Computed values

According to GGA-PBE, TiVO3 [R3c] has a maximum atom-resolved spin moment of 1.809 μB.
At the GGA-PBEsol level, the (11-20) surface of MgCdZn3S5 [R3m] (7.8 Å film) shows a nearest-neighbor distance averaged over all atoms of 2.305 angstrom, a z$_{max}$ − z$_{min}$ of the slab's atomic positions of 6.661 angstrom and a closest atom–atom distance of 2.236 angstrom.
At the GGA-PBE level, a neutral missing Zr atom (v$_\text{Zr}$) (8-fold site) in ordered Zr$_{0.75}$Ti$_{0.25}$O$_2$ [No. 121] (24-atom simulation cell, with respect to the elemental phases) (remark: doubtful: it includes the strain energy of another functional's geometry) shows an E$_f$ of 16.17 eV.
At the GGA-PBE level, a sheet of WSTe [No. 160] (N = 3 layers) shows a theoretical band gap of 0.00 eV.